According to r²SCAN+rVV10, the etch step (*O)Si(OH)3 + HF(g) → *OH + SiF(OH)3(g) (HF breaking the last Si-O back bond; once the site has reacted with 1 H2O) on OH-terminated α-quartz SiO2(0001) (geminal silanols, 9.7 OH/nm²) (simulation cell of 1.44 nm²) has an equilibrium length of the product's new O-H bond of 0.98 Å.